Calculated properties

Within r2SCAN+rVV10 on rev-vdW-DF2 geometries, an ordered monolayer of the thiol C8H18S (R-SH → RS* + ½ H2, R = octyl) on clean RuAl(110) surface (coverage 5.32 molecules nm⁻², 2 per surface cell) (remark: not checked against measurements; r2SCAN+rVV10's magnetism here may be an artefact) is found to have a reaction energy per molecule relative to the uncoated surface and gas-phase molecules (negative = favorable) of -2.65 eV and a work function of the surface without the monolayer of 4.81 eV.
Within optB88-vdW on rev-vdW-DF2 geometries, an ordered monolayer of the thiol C11H24S (R-SH → RS* + H*, R = undecyl, H* on a surface anion) on rutile SnO₂, clean (110) surface (coverage 2.33 molecules nm⁻², 1 per surface cell) (remark: not checked against measurements; sensitive to the slab's thickness) is found to have a reaction energy per molecule relative to the uncoated surface and gas-phase molecules (negative = favorable) of -3.19 eV.
An ordered monolayer of the thiol C7H8S (R-SH → RS* + ½ H2, R = benzyl) on clean Rh(111) (coverage 4.02 molecules nm⁻², 2 per surface cell) was studied in rev-vdW-DF2 (remark: not checked against measurements), where its reaction energy per molecule relative to the uncoated surface and gas-phase molecules (negative = favorable) equals -2.38 eV, its ΔE_rxn per unit area (vs uncoated surface + gas, negative if exothermic) equals -9.6 eV/nm² and its work function of the surface without the monolayer equals 5.45 eV.
An ordered monolayer of the alcohol C18H38O (R-OH → RO* + H*, R = octadecyl, H* on a surface anion) on clean AlN(10-10) surface (coverage 2.59 molecules nm⁻², 2 per surface cell) was studied in optB88-vdW on rev-vdW-DF2 geometries (remark: not checked against measurements), where its reaction energy per molecule relative to the uncoated surface and gas-phase molecules (negative = favorable) equals -5.23 eV.